Task: estimate the HSE06 result for W incorporated on the Hf sublattice neighboring Ba incorporated on the Hf sublattice in monoclinic hafnium(IV) oxide in No. 14 (charge -1, spin 1/2, about C1 symmetry, nucleus: Hf with 7 O at 2.06 to 2.19 Å, 3.24 Å from the atom with the most spin) (remark: hardly checked against measurements for such a metal; the isotropic part lacks core polarization).
Answer: hafnium-177 hyperfine interaction tensor eigenvalue closest to zero 33.9 MHz, ¹⁷⁷Hf A-tensor eigenvalue of intermediate magnitude 34.8 MHz and principal component of A(¹⁷⁷Hf) with the largest absolute value 38.3 MHz